{"formula": "(110) surface of silicon with every outermost atom terminated by a single hydrogen atom", "case": "etch step (*Si)SiF3 + HF(g) → *SiH + SiF4(g) (HF breaking the last Si-Si back bond; once the site has reacted with 2 HF), in-plane cell area of 1.25 nm²", "xc": "RPBE//r²SCAN+rVV10", "remark": "not checked against measurements; may include the relief of strain in an etched pit", "net energy change from isolated reactants to isolated products [eV]": -3.29, "ΔE (separated reactants → adsorbed products) [eV]": -3.11, "desorption energy of the gas-phase product [eV]": -0.19}
{"formula": "4H-SiC(0001) with a single hydrogen atom chemisorbed on each first-layer Si atom", "case": "etch step (*C)SiH3 + H(g) → *C• + SiH4(g) (H• breaking the last Si-C back bond, from the Si side; once the site has reacted with 2 H2), in-plane cell area of 0.98 nm²", "xc": "r²SCAN+rVV10", "remark": "on the hexagonally stacked one of this polytype's two terraces", "position of the slab's highest filled level prior to reaction, with the vacuum level set to zero [eV]": -6.03, "energy of the lowest unoccupied state of the initial slab, referenced to vacuum [eV]": -3.22}
{"formula": "gas-phase reaction Hf(CH3O)3Cp + Si(NH2)4 → Hf(NHSi(NH2)3)(CH3O)2Cp + CH3OH", "case": "second reactant: a molecular model of an amino group; surface modeled: silicon nitride", "xc": "ωB97X-D3(BJ)", "new H–O bond length in the second product [angstrom]": 0.96, "Mayer bond order of the second product's new hydrogen–oxygen bond": 0.98}
{"formula": "NiSi", "sg": "Pnma, no. 62", "case": "substrate-free layer, 0.84 nm thick, parallel to the (001) plane, 12-atomic-layer slab, both surfaces Si-terminated, unrelaxed spacing of 0.59 Å to the subsurface Ni layer, ordered Cl adlayer (5.9 atoms/nm²) on the top surface, T = 300 K, transport along [010]", "xc": "RPBE on rescaled r²SCAN geometries", "remark": "not checked against measurements", "ballistic Landauer conductance per unit width at μ − EF = -0.2 eV [G₀/nm]": 5.98, "ballistic Landauer conductance per unit width at μ − EF = -0.1 eV [G₀/nm]": 6.16, "ballistic Landauer conductance per unit width at μ − EF = +0.1 eV [G₀/nm]": 6.60, "ballistic Landauer conductance per unit width at μ − EF = +0.2 eV [G₀/nm]": 6.55}
{"formula": "rutile-structured TiO2 with Al-for-Ti and F-for-O substitutions (1 and 1, respectively, per 8-f.u. supercell)", "case": "lowest-energy configuration found, (110) film epitaxially strained to SnO2, space group P1, axes of the ideal rutile cell with a ≤ b", "xc": "DFT (LDA)", "remark": "not checked against measurements; undoped rutile TiO2 comes out much too soft; includes local shifts around the defects", "average a-axis polar displacement of titanium atoms [angstrom]": 0.067, "average polar displacement of Ti along b [angstrom]": 0.032, "mean polar off-centring of titanium along the c axis [angstrom]": 0.093}
{"formula": "amorphous SiO2 surface bearing 4.1 OH groups per nm²", "case": "reaction O-[C4H12NSi]* + Hf(NMe2)4 → O-Hf(NMe2)3* + [C4H12NSi]NMe2 (Hf(NMe2)4 = tetrakis(dimethylamido)hafnium) at a full inhibitor layer of bis(dimethylamino)dimethylsilane (bound by SiMe2(NMe2)2 + H* → SiC4H12N* + C2H7N; 2.1 per nm²), supercell area of 1.45 nm²", "xc": "r²SCAN+rVV10", "remark": "not checked against measurements; one patch of a glass that a learned potential made; the slab has a lower form", "transition-state energy relative to the separated reactants [eV]": 1.16, "ΔE‡ (from the adsorbed state) [eV]": 1.88, "reaction energy from the separated reactants to the adsorbed products [eV]": -0.10, "E(separated products) − E(separated reactants) [eV]": -0.35}
{"formula": "free-standing Hf0.5Zr0.5O2 slab (parent phase: monoclinic P21/c, orientation: (111), cation layers: 3)", "case": "cations ordered in alternating Hf and Zr planes, 4 H2O per surface, in-plane cell area 49 Å²", "xc": "HSE06 on r²SCAN+rVV10 geometries", "remark": "not checked against measurements; sensitive to the arrangement of H", "absolute difference in E_vac between the top and bottom surfaces [eV]": 0.11, "IE shift vs. bare film (from bulk Ev, avg. of both faces) [eV]": -0.94}
{"formula": "bare (110) face of tungsten", "case": "methoxo(methyl)bis(methylcyclopentadienyl)hafnium adsorbed, supercell area of 1.13 nm²", "xc": "transition-state theory on optB88-vdW//r²SCAN+rVV10", "remark": "not checked against measurements; crowded by its periodic images; the adsorbed molecule has a nearly broken bond", "activation energy of non-dissociative desorption at 250 °C (Arrhenius) [eV]": 2.53, "common logarithm of k_des in s⁻¹ for the molecularly adsorbed species leaving intact at 150 °C": -8.7, "common logarithm of k_des in s⁻¹ for the molecularly adsorbed species leaving intact at 250 °C": -2.9, "common logarithm of k_des in s⁻¹ for the molecularly adsorbed species leaving intact at 350 °C": 1.0, "common logarithm of k_des in s⁻¹ for the molecularly adsorbed species leaving intact at 450 °C": 3.8}
{"formula": "aqueous cleavage of the Si-H bond of Si(OSiH3)(SiH3)(OH)-H (a cluster model of silicon with oxygen) by water", "case": "3 additional explicit water molecules, pure water, associative pathway, not the lowest one found", "xc": "ωB97M-V/C-PCM//B3LYP-D4", "remark": "this method missed its lab check", "Gibbs free energy of activation ΔG‡ at 25 °C for the greatest climb from the reactants or any previously reached minimum [kJ mol⁻¹]": 107.4}
{"formula": "rutile TiO2 supercell (16 formula units) containing 1 oxygen vacancy and 2 Al substituting for Ti", "case": "lowest arrangement found, (001) film at -1% biaxial strain, space group Fmm2, the ideal rutile cell's axes a ≤ b, single domain at 0 K and fixed strain", "xc": "DFT (LDA)", "remark": "the same calculation in r2SCAN+rVV10 missed its lab check; the rutile cell can't hold a distortion that may lower it; functionals disagree on whether it's polar; the cell is polar, so this may be a frozen ferroelectric's response; undoped rutile TiO2 comes out much too soft", "out-of-plane dielectric constant between fields of ±1 MV/cm": 190, "induced polarization along the film normal at E = 1 MV/cm [μC cm⁻²]": 16.78, "stored energy density U (E = 1 MV/cm, out of plane) [J/cm³]": 6.95}
{"formula": "low-density amorphous InGaZnO4 (5.24 g/cm³)", "case": "O atom (bonded to 4 In; to 3 In without the defect; 3.48 Å from the defect) at an O vacancy (charge 0; the missing O was bonded to 2 In and 1 Ga; nearest metals In at 1.7 Å, In at 1.8 Å, Ga at 2.2 Å, Ga at 2.9 Å and In at 3.4 Å)", "xc": "LAK on r²SCAN geometries", "remark": "such values missed their lab check; a learned potential made the glass", "NQCC C_Q for ¹⁷O [MHz]": 2.00}
{"formula": "zinc-blende GaAs", "sg": "F-43m", "case": "vacancy of Ga, charge 0, spin 3/2, about C3v symmetry, nucleus: As with 3 Ga at 2.45 to 2.46 Å, 3.85 Å from the atom with the most spin, mean of 3 alike", "xc": "hybrid DFT (HSE06)", "remark": "rough, as it's sensitive to the k-mesh", "CQ(⁷⁵As) [MHz]": 64.5, "quadrupolar asymmetry parameter ηQ": 0.02}